Simulation summary

| Formula | System | Functional | Remark | Complexation free energy at 25 °C (reactant complex minus separated reactants) [kJ/mol] | ΔG‡(TS1) vs. separated reactants (Si–O formation, 25 °C) [kJ/mol] | Relative Gibbs energy of the intermediate adduct (25 °C, separated reactants taken as zero) [kJ/mol] | Gibbs energy of the Si–O cleavage/H-transfer transition state TS2 at 25 °C relative to the reactants at infinite separation [kJ/mol] | G<sub>rel</sub> of the product complex (25 °C, reference: infinitely separated reactants) [kJ/mol] |
|---|---|---|---|---|---|---|---|---|
| Si–O scission by H<sub>2</sub>PO<sub>4</sub>⁻(aq) at the Si(OH)<sub>2</sub>-O linkage of the ring cluster Si(OH)<sub>2</sub>O(SiH<sub>2</sub>O)<sub>2</sub> representing strained SiO<sub>2</sub> | 3 further explicit waters, etchant at 1 mol/L, associative path | r2SCAN-D4/SMD//B3LYP-D4 | this method missed its lab check | 4.2 | 32.7 | 28.8 | 50.3 | -12.1 |